Computed values

Hf4NiP (P4/mcc) (r2SCAN-relaxed structure) was studied in LAK, where its areal ballistic conductance for transport normal to the (001) plane equals 0.492 ×10¹⁵ S/m², its areal ballistic conductance for transport normal to the (100) plane equals 0.349 ×10¹⁵ S/m², its areal ballistic conductance for transport normal to the (110) plane equals 0.355 ×10¹⁵ S/m², its areal ballistic conductance for transport normal to the (101) plane equals 0.453 ×10¹⁵ S/m² and its areal ballistic conductance for transport normal to the (111) plane equals 0.432 ×10¹⁵ S/m².
A Si atom (bonded to 4 O at 1.62 to 1.63 Å; 5.8 Å into the amorphous SiO2 from the interface) in a stack of nitrided SiO2/4H-SiC(11-20) was studied in PBEsol ΔSCF on HSE06 geometries (remark: atoms' shifts narrowly missed their lab check; one small model of the interface; the frozen core made Si's shifts 12% too large in test molecules; includes this model's interface dipole), where its ΔE_B(Si 2p) referenced to the average line position inside the 4H-SiC layer equals 2.84 eV, its Si 2p ΔBE (initial state only, vs. 4H-SiC interior average) equals 1.23 eV and its final-state (relaxation) component of the Si 2p chemical shift referenced to the mean peak position inside the 4H-SiC equals 1.61 eV.
Within r²SCAN+rVV10, a gain peak (mostly the O-H stretch of OH bonded to two Hf) in the infrared difference spectrum (after less before, reacting groups only, field normal to the surface, 20 cm-1 line width) of the step OH* + EtSH → SEt* + H2O on hydroxylated m-HfO2(-111) with 2.3 terminal and 2.3 bridging OH groups per nm² (simulation cell of 1.3 nm²) (remark: such values missed their lab check in r2SCAN+rVV10; the product may have lower forms) is found to have a harmonic wavenumber of 3782 cm^-1.
the deposition reaction Ir(CH2CHCH2)3 + 9 NH3 → Ir + 9 HCN + 33/2 H2 (solid Ir, all other species gaseous) was studied in CCSD(T) with measured sublimation enthalpies, where its enthalpy of reaction at 298 K equals 14.18 eV.
electron-impact dissociative attachment of AlHFCl gas forming AlHCl and F⁻ was studied in r²SCAN-D4//ωB97X-D3(BJ) (remark: not checked against measurements), where its 0 K thermochemical limit for the reaction equals 3.29 eV.
A C atom (in C5H9O2; bonded to H and 2 C) of reacted acetylacetone (enol) (turned into C5H9O2 (with H from the slab, on Si)) on H-terminated Si(111) (one H per top-layer Si atom) (adsorption density 0.87 nm⁻²) was studied in r²SCAN on r²SCAN+rVV10 geometries (remark: other products may be lower), where its net Bader charge of the carbon atom in the ground state equals 0.12 e, its q_Bader(C) with the core hole (hole charge included) equals -1.24 e and its ΔN_Bader of the adsorbate (core-hole state minus ground state, overestimates charge transfer) equals 0.11.
Within optB88-vdW//r²SCAN+rVV10, pinacolborane adsorbed on model SiOCH: methylated a-SiO2, 2.8 Si-CH3 nm⁻², 1.4 OH nm⁻² (supercell area of 1.45 nm²) (remark: not checked against measurements; one patch of a glass that a learned potential made; the slab may have a lower form) is found to have a non-dissociative adsorption energy (negative if bound) of -0.96 eV.
Antimony substituting for tellurium (Sb_Te) in α-As2Te3 (4i Wyckoff site, 3 As neighbours, mean distance 2.82 Å) was studied in r²SCAN+rVV10, where its Sb–As nearest-neighbour bond length for charge +1 equals 2.70 Å, its magnitude of the Sb displacement from its lattice site for defect charge +1 equals 0.53 Å, its Sb–As nearest-neighbour bond length for charge -1 equals 2.67 Å and its magnitude of the Sb displacement from its lattice site for defect charge -1 equals 0.10 Å.
Within PBE0-D3(BJ)//ωB97X-D3(BJ), cleavage of the SeH–vinyl bond upon electron attachment to the isolated molecule to give SeH and the C2H3⁻ anion (remark: not checked against measurements) is found to have a 0 K thermochemical limit for the reaction of 2.58 eV.
the chlorine-on-oxygen substitutional defect in amorphous indium-gallium-zinc oxide (In:Ga:Zn molar ratio of 2:1:2) (mean value over the sites) was studied in HISS (remark: a learned potential made the glass; not checked against measurements), where its incorporation energy of ½Cl2 into the O vacancy (initial charge 0, final charge +1, Fermi energy at the CBM, negative if exothermic) equals -1.61 eV and its incorporation energy of ½Cl2 into the O vacancy (initial charge +2, final charge +1, Fermi energy at the CBM, negative if exothermic) equals -2.45 eV.
Within LC-ωPBE-D3(BJ)/SMD//B3LYP-D4, HCl attack on a ZrF3-OZr(OH)3 cluster representing ZrO2 with Zr–O bond rupture in aqueous medium (1 M pre-complexed etchant, +3 explicit H2O, new metal-ligand bond forms first) (remark: this method missed its lab check; includes the metal's uptake of water; the metal may hold too few waters; forms with a further bridge, which can be much lower, were left out) is found to have a ΔG_RC relative to isolated reactants (T = 25 °C) of -94.5 kJ mol⁻¹, an activation free energy from the separated reactants to the first transition state (Zr–Cl bond formation) at 25 °C of -79.0 kJ mol⁻¹, a ΔG of the intermediate vs. separated reactants (bond intact, new ligand other than H2O on the metal, 25 °C) of -129.2 kJ mol⁻¹, a Gibbs energy at 25 °C of the second transition state, where the zirconium–oxygen bond breaks, referenced to infinitely separated reactants of -71.9 kJ mol⁻¹ and a relative Gibbs energy of the post-reaction complex (25 °C, separated reactants as zero) of -89.2 kJ mol⁻¹.
the reaction Mo(PhEt)2* → Mo(cyclo[C(CHCH3)CHCHCHCHCH])(PhEt)* + H* on Mo(110) precovered with 9.1 O per nm² (1.75 nm² cell, PhEt: ethylbenzene) was studied in harmonic transition-state theory on RPBE//rev-vdW-DF2, where its log10 of the reverse rate constant in s⁻¹ at 300 °C, per site at unit coverages equals 2.0.
Within r²SCAN+rVV10, the reaction Pt(MeCp)Me3 → C9H15Pt* + H* (dissociative adsorption) on bare Ru(0001) facet (surface supercell of 1.01 nm²) (remark: not checked against measurements) is found to have an adsorption energy before reaction (negative if bound) of -1.77 eV, a reaction energy ΔE, separated reactants → product of -2.39 eV and an energy change from the separated reactants to the product, at the best site located of -2.52 eV.
Within r²SCAN-D4//ωB97X-D3(BJ), the gas-phase ion-pair formation e⁻ + AlH(NEt2) → Al(NEt2)⁺ + H⁻ + e⁻ (remark: not checked against measurements) is found to have a 0 K thermochemical limit for the reaction of 8.66 eV.
Within rev-vdW-DF2, solid Ga2(C7H10NO)2(Me)4 (C7H10NO has SMILES [O-]N=C1CC2CCC1C2) (molecular solid crystallizing in C2/c, primitive cell containing 2 formula units) is found to have a minimum intermolecular Ga–C distance of 4.19 Å.
the gas-phase reaction Zr(NMe2)3(NEt2) → Zr(NMe2)3 + NEt2 was studied in a collision-limit estimate on PBE0-D3(BJ) (remark: not checked against measurements), where its log10 of the upper-bound first-order rate constant (s⁻¹) in the high-pressure limit at 200 °C equals -19.0, its log10 of the upper-bound first-order rate constant (s⁻¹) in the high-pressure limit at 300 °C equals -12.2 and its log10 of the upper-bound first-order rate constant (s⁻¹) in the high-pressure limit at 400 °C equals -7.5.
Within harmonic transition-state theory on RPBE//rev-vdW-DF2, the reaction Rh(acac)(cod)* + O* → Rh(CH3C(O)CHC(CH2)O)(cod)* + OH* on Rh(211) (acac: acetylacetonate, cod: 1,5-cyclooctadiene) is found to have a common logarithm of the rate constant of the forward reaction in s⁻¹ per site, at 200 °C and unit coverages of 2.3, a common logarithm of the rate constant of the forward reaction in s⁻¹ per site, at 300 °C and unit coverages of 4.1, a common logarithm of the rate constant of the forward reaction in s⁻¹ per site, at 400 °C and unit coverages of 5.4 and a log10 of the reverse rate constant in s⁻¹ at 300 °C, per site at unit coverages of -2.5.
Within DD-PBE0 on r²SCAN+rVV10 geometries, rutile TiO2 with 2 Al_Ti and 1 V_O per 16-f.u. cell (lowest arrangement found, (110) film strained 50% of the way to the lattice of MoO2, space group Cm) (remark: not checked against measurements; the rutile cell can't hold a distortion that may lower it; for one orientation of the dopants) is found to have a calculated band gap E_g of 3.35 eV.
Within rev-vdW-DF2, MoOBr4 adsorbed on the Si-terminated Mo3Si(110) surface (remark: this method missed its lab check on binding energies) is found to have a harmonic ΔG_ads at 200 °C, 10 Pa of -2.36 eV, a harmonic ΔG_ads at 300 °C, 10 Pa of -2.08 eV and a harmonic ΔG_ads at 400 °C, 10 Pa of -1.79 eV.
the gas-phase dissociative electron attachment e⁻ + Zn(CH2Ph)Cl → Zn(CH2Ph) + Cl⁻ was studied in ωB97M-V//ωB97X-D3(BJ) (remark: not checked against measurements), where its 0 K thermochemical limit for the reaction equals 1.00 eV.
Within PBE0-D3(BJ)/SMD//B3LYP-D4, the oxidation of the Si-Ge bond in the SiGe cluster model SiH2F-GeH3 by aqueous peracetic acid (3 additional explicit water molecules, 1 M etchant, stepwise oxidation) (remark: this method missed its lab check; in ωB97M-V/SMD it lies below a neighboring minimum, so is no barrier from that side) is found to have a ΔG at 25 °C from the separated reactants to the first transition state (Si–O bond formation with hydrogen transfer) of 31.1 kJ mol⁻¹.
Within LAK on r²SCAN geometries, an In atom (bonded to 6 O; 3.63 Å from the defect) at an O vacancy holding two H (charge 0; as two H on metals; the missing O was bonded to 1 In, 1 Ga and 2 Zn; nearest metals Ga at 1.9 Å, Zn at 2.2 Å, In at 2.4 Å, Zn at 2.5 Å and Ga at 3.5 Å) in amorphous InGaZnO4 quenched at 3 K/ps (remark: such values missed their lab check, which had only other elements; a learned potential made the glass) is found to have a ¹¹⁵In NMR quadrupolar coupling parameter C_Q of -150 MHz.
Within HSE06, interstitial Si in wurtzite CdS (P63mc) (remark: a further charge may be stable; a lower state may be missing; this method missed its lab check) is found to have a lowest stable charge state of 0.00 e.
Within r²SCAN, an interstitial oxygen atom complexed with fluorine substituting for carbon (O_i–F_C) in 4H-SiC (4H polytype, charge +1, Cs symmetry, local vibrational mode: the only one, an asymmetric Si-O-Si stretch) is found to have a KE(defect O)/KE(mode) of 0.72, a fraction of the mode's kinetic energy on a Si atom 1.64 Å from the defect's O atom (larger fraction of 2 such atoms) of 0.09, a lesser of the fractional contributions to the mode kinetic energy from the 2 Si neighbours 1.64 Å away from the O of the defect of 0.08 and an angle between the c axis and the displacement of the defect O atom of 90 degrees.